Calculated properties

Crystal, Symmetry, Case, Theory, Remark, Result, measured
SnSe, P3m1, -, r2SCAN+rVV10, -, enthalpy of formation -0.39 eV per atom, "SnSe (Pnma): formation enthalpy -86.4 kJ/mol, or -0.448 eV/atom"
KTcO3, Pm-3m, "double counting: following, kelvin: 600", PBEsol+DMFT at 600 K, -, "magnetic-ion character at the poorer band edge in DMFT, set to 0 if gapless or if a wide band determines the gap 0.0 %", -
MgFeF6, P4_2nm, "metal: Li, role: cathode, start: crystal", r2SCAN+U, the crystal is unstable, "V_avg (vs. Li, lower cutoff 1.5 V) 3.81 V", -
Cr4FeBe7, P-3m1, -, r2SCAN, -, magnetic moment per atom 0.23 μB/atom, -
BaMnBiF, P4/nmm, -, r2SCAN+rVV10, -, magnetic moment per atom 0.00 μB/atom, -
FeCrF6, R-3, -, PBE0, -, calculated band-gap energy 4.70 eV, -
MnSiF6, R-3, -, r2SCAN+U, -, ρ 3.43 g cm⁻³; signed distance to the hull of all other phases (positive above) -54 meV atom⁻¹, -
Be2CoMnO4, I-4, -, r2SCAN, -, magnetic moment per atom 0.25 μB/atom, -
NaAlS2, R-3m, -, "PBEsol, quasi-harmonic to first order", -, direction-averaged linear CTE at room temperature from PBEsol 16.5 ppm/K; GGA-PBEsol mean Grüneisen coefficient at room temperature 1.43; PBEsol thermal pressure coefficient at room temperature 2.97 MPa/K; PBEsol linear CTE along a at room temperature 13.5 ppm/K; PBEsol linear thermal expansion coefficient along the b axis at room temperature 13.5 ppm/K; c-axis coefficient of thermal expansion αc at room temperature calculated with PBEsol 22.5 ppm/K, -
NaPbSb, P6_3mc, -, r2SCAN, -, magnetic moment per atom 0.00 μB/atom, -
AgPdF4, P21/c, -, r2SCAN, -, ρ 6.00 g cm⁻³; signed distance to the hull of all other phases (positive above) 4 meV atom⁻¹; cohesive energy Ec 3.17 eV per atom, -
RuP3, P-1, -, r2SCAN, -, V/N 15.3 Å³ per atom, -
Rb2SnBr5Cl, Cm, -, HSE06, -, calculated smallest direct gap 2.31 eV, -
TlPd2Te3, P-3m1, -, r2SCAN, -, V/N 27.4 Å³ per atom, -
Ba3Al2O5Br2, I4/mmm, -, r2SCAN0, -, magnetic moment per atom 0.00 μB/atom, -
SrCo2AsN, Cmcm, -, "a learned potential, which relaxed it where DFT didn't", -, MLIP-optimized volume 14.42 Å³ per atom; formation energy after relaxation with a machine-learned potential only -0.533 eV per atom; distance to the convex hull for the structure optimised solely with a machine-learnt potential -6 meV atom⁻¹, -